First-principles data

When BiSb7Te12 [C2/m] is calculated with mBJ, the mBJ-calculated energy gap E_g is 0.41 eV.
We ran mBJ on Pr3Re2O9 [P-1] (remark: 4f levels left out) and found that its mBJ-calculated energy gap E_g is 0.75 eV.
When Mg6NiO8 [Fm-3m] is calculated with mBJ, the mBJ-calculated energy gap E_g is 3.02 eV.
We ran mBJ on CrN2 (chromium dinitride) [P63/mmc] and found that its mBJ-calculated energy gap E_g is 0.47 eV.
When In2Te2S [Imm2] is calculated with mBJ, the mBJ-calculated energy gap E_g is 1.84 eV.